DFT results

- BaYMn4P4 in P4/mmm, at 1.5 GPa: r²SCAN density of states within about 0.2 eV of the Fermi level 0.384 states/eV per atom, spin polarisation near the Fermi level -7.00 %, largest spin moment on one atom 2.092 μB
- iron monosilicide in Pm-3m, biaxially strained by +0.5% in the (111) plane: vdW-DF3-opt2 (remark: doubtful: the k-mesh, or the interpolation on it, may be too coarse) density of states within about 0.2 eV of the Fermi level 0.367 states/eV per atom, mean Fermi velocity 1.710 10⁵ m/s
- TaAl5 in R32: PBEsol density of states within about 0.2 eV of the Fermi level 0.215 states/eV per atom
- Ca2MgPt4Ge3 in P-4m2: PBEsol density of states within about 0.2 eV of the Fermi level 0.584 states/eV per atom, elastic constant C11 119.3 GPa, elastic constant C12 80.33 GPa, elastic constant C13 113.8 GPa, elastic constant C33 170.0 GPa, elastic constant C44 37.83 GPa
- Sc3Se2S in Immm: PBEsol density of states within about 0.2 eV of the Fermi level 0.523 states/eV per atom
- AlC3Hf5Ta in P3m1: PBEsol density of states within about 0.2 eV of the Fermi level 0.525 states/eV per atom
- CoMoTi in P3m1: optB88-vdW+SOC density of states within about 0.2 eV of the Fermi level 1.325 states/eV per atom, largest spin moment on one atom 0.681 μB, largest orbital moment on one atom, in size 0.049 μB
- SSc3 in Cmcm, uniaxial strain ε = +3% along [010]: r2SCAN-L density of states within about 0.2 eV of the Fermi level 0.905 states/eV per atom
- Ni3O4Sr in Cmmm, at the lattice parameters of SrCu3O4: PBEsol+U density of states within about 0.2 eV of the Fermi level 0.442 states/eV per atom, spin polarisation near the Fermi level -99.97 %, largest spin moment on one atom 1.332 μB
- AgAl3Mn2 in P4/mmm, uniaxial strain ε = -1.5% along [001]: r²SCAN density of states within about 0.2 eV of the Fermi level 0.351 states/eV per atom, spin polarisation near the Fermi level -8.47 %, largest spin moment on one atom 3.063 μB
- AlGaZn8 in C2/m, (001) in-plane biaxial strain of -1.5%, no out-of-plane cell relaxation: r2SCAN+D4 density of states within about 0.2 eV of the Fermi level 0.269 states/eV per atom, mean in-plane stress, positive in tension -3.259 GPa
- Ge4Ni3Pt3 in Cm, pressure: 2.5 GPa: BLYP density of states within about 0.2 eV of the Fermi level 0.427 states/eV per atom
- C3Cr2V2 in C2/m: SCAN density of states within about 0.2 eV of the Fermi level 0.628 states/eV per atom
- Co3CrTe4 in P-43m: PBEsol density of states within about 0.2 eV of the Fermi level 0.929 states/eV per atom, spin polarisation near the Fermi level 32.18 %, largest spin moment on one atom 1.400 μB
- Ag2Nb in P6/mmm, at the lattice parameters of NbCu2: HSE06 density of states within about 0.2 eV of the Fermi level 0.176 states/eV per atom, mean Fermi velocity 8.330 10⁵ m/s, shear modulus (Hill average) 152.4 GPa, Young's modulus (Hill average) 406.4 GPa, elastic constant C11 689.3 GPa, elastic constant C12 330.3 GPa
- Fe2Ni3Pt in P4/mmm: PBEsol density of states within about 0.2 eV of the Fermi level 1.057 states/eV per atom, spin polarisation near the Fermi level -51.29 %, largest spin moment on one atom 2.655 μB